DFT results

We ran r²SCAN on the (311) surface of Rh2Sb (Fm-3m) and found that its surface energy is 1.56 J m-2. We ran r²SCAN on a (010)-oriented surface of Mg₁₁Cu₂Sb₈ (magnesium copper antimonide) (#2) (remark: may be polar) and found that its surface energy is 0.53 J m-2. We ran r²SCAN+rVV10 on a (010)-oriented surface of Ag₂Bi₄WO₁₀ (silver bismuth tungsten oxide) (#7) and found that its surface energy is 0.98 J m-2. When a (211)-oriented surface of LaPd₃Se₄ (lanthanum palladium selenide) (#223) is calculated with r²SCAN, the surface energy is 0.67 J m-2. When a (111)-oriented surface of Hf-Be-Ga compound HfBeGa₂ (#123) is calculated with PBEsol, the surface energy is 1.65 J m-2. We ran r²SCAN on Ba₃KNb₂O₁₂Zr₂(001) surface (#115) and found that its surface energy is 1.08 J m-2. We ran r²SCAN on a (103)-oriented surface of Cu₆Al₂Si (copper aluminum silicide) (#71) and found that its surface energy is 0.95 J m-2. When a (113)-oriented surface of BaBi₄Sn₄O₁₅ (barium bismuth tin oxide) (#36) is calculated with r²SCAN, the surface energy is 0.96 J m-2. When a (021)-oriented surface of SnMoO₄ (tin molybdenum oxide) (#52) is calculated with r²SCAN (remark: perhaps lowered by a distortion), the surface energy is 0.33 J m-2. We ran r²SCAN on a (010)-oriented surface of Dy₂WO₆ (dysprosium tungsten oxide) (#15) and found that its surface energy is 1.17 J m-2. We ran r²SCAN on a (132)-oriented surface of Ga₂AlN₃ (gallium aluminum nitride) (#44) and found that its surface energy is 2.20 J m-2. We ran r²SCAN on the (111) surface of FeNiSi4 (I41/amd) (no spin) and found that its surface energy is 1.72 J m-2. We ran r²SCAN+rVV10 on the (001) surface of SnGeSeS (Pmc21) and found that its surface energy is 0.28 J m-2. We ran r²SCAN on As₃CV₄(202̄1) surface (#194) and found that its surface energy is 1.91 J m-2. When NO₃TaTi(102̄) surface (#4) is calculated with r²SCAN, the surface energy is 1.25 J m-2. When the (10-12) surface of Tl2Mg2O5 (P63/mmc) is calculated with r²SCAN, the surface energy is 0.71 J m-2. We ran r²SCAN on the (20-21) surface of Co6Ni9Ga (P-6m2) and found that its surface energy is 2.28 J m-2. When a (0001)-oriented surface of WRe₂N (tungsten rhenium nitride) (#156) is calculated with r²SCAN, the surface energy is 2.07 J m-2. When As₇LiNa₆S₁₄Sc₁₄(0001) surface (#146) is calculated with r²SCAN+rVV10 (remark: may be polar), the surface energy is 0.69 J m-2. When a (100)-oriented surface of Bi₃Pt₃O₁₁ (bismuth platinum oxide) (#201) is calculated with r²SCAN, the surface energy is 1.21 J m-2. When the (115) surface of TaV3B6 (Amm2) is calculated with r²SCAN, the surface energy is 2.98 J m-2. When a (110)-oriented surface of CsTl₃Sn₄S₆ (cesium thallium tin sulfide) (#4) is calculated with r²SCAN, the surface energy is 0.19 J m-2. We ran r²SCAN on zinc tin phosphide(110) surface (#33) and found that its surface energy is 0.74 J m-2. When the (601) surface of AlAs (Pbam) is calculated with r²SCAN+rVV10, the surface energy is 0.85 J m-2. We ran r²SCAN on a (210)-oriented surface of V₆IrSi (vanadium iridium silicide) (#210) and found that its surface energy is 2.97 J m-2. We ran r²SCAN+D4 on a (0001)-oriented surface of PtGa₂V₂Te₇ (platinum gallium vanadium telluride) (#156) and found that its surface energy is 0.14 J m-2. When ClI₅Zn₂(001) surface (#51) is calculated with r²SCAN, the surface energy is 0.03 J m-2. We ran r²SCAN on a (113)-oriented surface of Zr₄Si₇ (zirconium silicide) (#115) and found that its surface energy is 1.66 J m-2. When A15 IrMo₃(111) surface is calculated with PBEsol, the surface energy is 3.23 J m-2. We ran r²SCAN on a (013)-oriented surface of CoNiPtSi₆ (cobalt nickel platinum silicide) (#44) (spin polarization neglected) and found that its surface energy is 1.20 J m-2. When PSiTcW(001) surface (#25) is calculated with r²SCAN, the surface energy is 2.21 J m-2. When a (101)-oriented surface of Mg-Pd-Al compound MgPd₄Al₃ (#139) is calculated with r²SCAN, the surface energy is 1.48 J m-2.